First-principles data

| Crystal | Case | Functional | Remark | Result |
|---|---|---|---|---|
| bare Mo(110) | band of the C-H stretch of CH3 bonded to N (the lower in wavenumber of 2 such; one mode per cell) at the reacting site after the step SiMe3(NMe2) → SiMe3* + NMe2*, 1.1 nm² cell | GGA-PBEsol | not checked against measurements; the product may have lower forms | infrared intensity (per cell, field normal to the surface) 2.0 km/mol |
| Ge(100)-(2×1), with one SH and one H on each dimer, and every SH on the same side of the row | band of the Ge-S stretch of S bonded to Ge and Mo (one mode per cell) at the reacting site after the step S-H* + MoO2Cl2 → S-MoO2Cl* + HCl, 1.3 nm² cell | rev-vdW-DF2 | not checked against measurements; the product may have lower forms | infrared intensity (per cell, field normal to the surface) 2.7 km/mol |
| α-cristobalite SiO2(101) slab bearing 4.9 single silanols (≡Si-OH) per square nanometer of surface | band of the Si-O stretch of OH bonded to Al and Si (one mode per cell) at the reacting site after the step Al-O-H* + HfCl4 → Al-O-HfCl3* + HCl (earlier: AlMe3 monomer binds at O-H and loses Me as CH4, then H2O replaces the grafted group's Me with OH, releasing CH4 (twice)), simulation cell of 1.6 nm² | rev-vdW-DF2 | not checked against measurements; the product may have lower forms | infrared intensity (per cell, field normal to the surface) 60 km/mol |
| otherwise H-covered Si(001)-2×1 | band of the Si-Cl stretch of Cl bonded to Si (one mode per cell) at the reacting site before the step Cl* + H* → HCl(g) (with one atom from each of two neighbouring top atoms that aren't dimerised (SiH-Cl and SiH-H); each site atom also has an outer H), 2.4 nm² cell | GGA-PBEsol | not checked against measurements | infrared intensity (per cell, field normal to the surface) 22 km/mol |
| a-InGaZnO4 (6.9 OH/nm²) | band of the Ga-O stretch of O bonded to Ga and Si (one mode per cell) at the reacting site before the step O-H* + O-SiH2(NEt2)* → (O)2SiH2* + HNEt2 (earlier: SiH2(NEt2)2 binds at O-H and loses NEt2 as HNEt2), simulation cell of 1.2 nm² | GGA-PBEsol | not checked against measurements; one small patch, and a learned potential made the glass | infrared intensity (per cell, field normal to the surface) 11 km/mol |
| otherwise clean Si0.25Ge0.75(001)-2×1 | band of the bend of SiH bonded to two Ge and Si (4 modes per cell) at the reacting site before the step H* + H* → H2(g) (at the two atoms of one dimer (Si-H and Si-H)), simulation cell of 2.5 nm² | GGA-PBEsol | not checked against measurements | infrared intensity (per cell, field normal to the surface) 0.4 km/mol |
| hydroxylated α-Al2O3(0001), with 15.3 bridging OH per nm² | band of the scissor of CH2 bonded to two C (one mode per cell) at the reacting site after the step O-H* + Ru(EtCp)2 → O-Ru(EtCp)* + EtCpH, 1.4 nm² cell | GGA-PBEsol | not checked against measurements; the product may have lower forms; rough, from few k-points | infrared intensity (per cell, summed over both in-plane directions) 4.3 km/mol |
| β-Si3N4(0001) covered with NH2 (6.0 nm⁻²) and NH (6.0 nm⁻²) | band of the antisymmetric Si-N stretch of N bonded to Hf and three Si (mixed with the Si-N stretch of NH bonded to Hf and Si; the lower in wavenumber of 2 such; one mode per cell) at the reacting site after the step N-Hf(NH2)(NMe2)2* + NH3 → N-Hf(NH2)2(NMe2)* + HNMe2 (earlier: Hf(NMe2)4 binds at N-H and loses NMe2 as HNMe2, then NH3 replaces the grafted group's NMe2 with NH2, releasing HNMe2), simulation cell of 1.5 nm² | rev-vdW-DF2 | not checked against measurements; the product may have lower forms | infrared intensity (per cell, field normal to the surface) 34 km/mol |
| Ir(111) with no preadsorbed species | band of the C-H stretch of CH3 bonded to N (the lower in wavenumber of 2 such; 2 modes per cell) at the reacting site before the step SiMe3* → SiMe2* + Me* (earlier: SiMe3(NMe2) dissociates at its bond to NMe2), simulation cell of 1.0 nm² | GGA-PBEsol | not checked against measurements | infrared intensity (per cell, field normal to the surface) 3.8 km/mol |
| AlN(10-10) with 1 ML NH2 atop surface Al and 1 ML H atop surface N (one per site) | band of the Hf-N stretch of NH2 bonded to Hf (mixed with the antisymmetric Al-N stretch of NH bonded to three Al; one mode per cell) at the reacting site before the step N-H* + N-Hf(NH2)3* → (N)2Hf(NH2)2* + NH3 (earlier: HfCl4 binds at N-H and loses Cl as HCl, then NH3 replaces the grafted group's Cl with NH2, releasing HCl (three times)), simulation cell of 0.9 nm² | r²SCAN+rVV10 | not checked against measurements; less sure, as it couples to atoms that were held | infrared intensity (per cell, field normal to the surface) 10 km/mol |
| hydroxylated hexagonal La2O3(0001), with 10.0 OH per nm² | band of the O-H stretch of OH bonded to three La (one mode per cell) at the reacting site after the step O-H* + HfCl4 → O-HfCl3* + HCl, 1.2 nm² cell | r²SCAN+rVV10 | not checked against measurements; one of several forms of this termination; the product may have lower forms | infrared intensity (per cell, field normal to the surface) 16 km/mol |
| hydroxylated monoclinic HfO2(-111), with 2.3 terminal OH and 2.3 bridging OH per nm² | band of the symmetric Mo-O stretch of O bonded to Hf and Mo (one mode per cell) at the reacting site before the step O-H* + O-MoO2Cl* → (O)2MoO2* + HCl (earlier: MoO2Cl2 binds at O-H and loses Cl as HCl), 1.3 nm² cell | GGA-PBEsol | not checked against measurements; other bonds also changed, which the equation doesn't show | infrared intensity (per cell, field normal to the surface) 50 km/mol |
| GaN(10-10), with one NH2 on each top Ga and one H on each top N | band of the N-H stretch of weakly hydrogen-bonded NH bonded to three Ga (one mode per cell) at the reacting site before the step N-H* + HfCl4 → N-HfCl3* + HCl, 1.0 nm² cell | GGA-PBEsol | not checked against measurements | infrared intensity (per cell, field normal to the surface) 13 km/mol |
| Ru(0001) with no preadsorbed species | band of the antisymmetric deformation of CH3 bonded to three Ru (2 modes per cell) at the reacting site after the step NMe2* → NMe* + CH3* (earlier: NMe2 is adsorbed alone), simulation cell of 1.0 nm² | rev-vdW-DF2 | not checked against measurements; the product may have lower forms | infrared intensity (per cell, field normal to the surface) 0.0 km/mol |
| hydroxylated anatase TiO2(001) at a terminal-OH coverage of 4.7 per square nanometre | band of the Ti-O stretch of OH bonded to Ti (the lower in wavenumber of 2 such; 3 modes per cell), simulation cell of 1.3 nm² | GGA-PBEsol | not checked against measurements; the real surface's full reconstruction is left out | infrared intensity (per cell, field normal to the surface) 18 km/mol |